Calculated properties

At the r2SCAN+U level, Tl3MnV2F9 (P-3m1) shows a vanadium 3d occupation number per atom of 3.4, a vanadium 3d band centre (filled states only, valence band top at zero) of -0.70 eV, a fluorine 2p occupation number per atom of 5.7 and a fluorine 2p band centre (filled states only, valence band top at zero) of -6.03 eV.
At the r²SCAN level, Y2InN (Cmcm) shows an yttrium 4d occupation number per atom of 1.8, an occupied Y 4d band center relative to the Fermi level of -2.47 eV, an indium 5s occupation number per atom of 1.1, an occupied In 5s band center relative to the Fermi level of -6.00 eV, an indium 5p occupation number per atom of 2.2 and an occupied In 5p band center relative to the Fermi level of -2.47 eV.
At the r²SCAN level, Au6ZnGe (I4/mmm) shows a germanium 4p occupation number per atom of 2.8 and an occupied Ge 4p band center relative to the Fermi level of -4.22 eV.
At the r2SCAN+U level, Li2Fe3(P2O7)2 (P21/c) shows an iron 3d occupation number per atom of 6.2, an iron 3d band centre (filled states only, valence band top at zero) of -3.27 eV, a phosphorus 3p occupation number per atom of 1.1, a phosphorus 3p band centre (filled states only, valence band top at zero) of -7.13 eV, an oxygen 2p occupation number per atom of 5.1 and an oxygen 2p band centre (filled states only, valence band top at zero) of -4.79 eV.
At the r²SCAN level, La2Co3Ru (Cm) shows a ruthenium 4d occupation number per atom of 7.4 and an occupied Ru 4d band center relative to the Fermi level of -2.30 eV.
At the r²SCAN level, Ca2PtZn3 (P63/mmc) shows a platinum 5d occupation number per atom of 9.4, an occupied Pt 5d band center relative to the Fermi level of -3.28 eV, a zinc 3d occupation number per atom of 10 and an occupied Zn 3d band center relative to the Fermi level of -7.34 eV.
According to r²SCAN, Sr3MgPtO6 (R-3c) has a platinum 5d occupation number per atom of 7.6, a platinum 5d band centre (filled states only, valence band top at zero) of -3.71 eV, an oxygen 2p occupation number per atom of 5.2 and an oxygen 2p band centre (filled states only, valence band top at zero) of -2.57 eV.
According to r²SCAN, Ta2Pt9Al (P4/mmm) has a tantalum 5d occupation number per atom of 3.8, an occupied Ta 5d band center relative to the Fermi level of -4.75 eV, a platinum 5d occupation number per atom of 8.9, an occupied Pt 5d band center relative to the Fermi level of -4.52 eV, an aluminum 3p occupation number per atom of 2.2 and an occupied Al 3p band center relative to the Fermi level of -5.36 eV.
At the r2SCAN+rVV10 level, CuScGeTe3 (Cmcm) shows a germanium 4p occupation number per atom of 2.1, a tellurium 5s occupation number per atom of 1.8, an occupied Te 5s band center relative to the Fermi level of -11.48 eV, a tellurium 5p occupation number per atom of 4.5 and an occupied Te 5p band center relative to the Fermi level of -3.01 eV.
According to r²SCAN, Zr3Cu2 (I4/mmm) has a zirconium 4d occupation number per atom of 3.2, an occupied Zr 4d band center relative to the Fermi level of -1.61 eV, a copper 3d occupation number per atom of 9.7 and an occupied Cu 3d band center relative to the Fermi level of -3.46 eV.
According to r2SCAN+rVV10, CsYS4 (P4/nbm) has a cesium 5p occupation number per atom of 6.0, a cesium 5p band centre (filled states only, valence band top at zero) of -9.02 eV, an yttrium 4d occupation number per atom of 1.8, a sulfur 3p occupation number per atom of 4.5 and a sulfur 3p band centre (filled states only, valence band top at zero) of -3.47 eV.
At the r2SCAN+rVV10 level, Li2OsBr6 (P-31m) shows an osmium 5d occupation number per atom of 6.3, an osmium 5d band centre (filled states only, valence band top at zero) of -3.24 eV, a bromine 4p occupation number per atom of 5.4 and a bromine 4p band centre (filled states only, valence band top at zero) of -2.84 eV.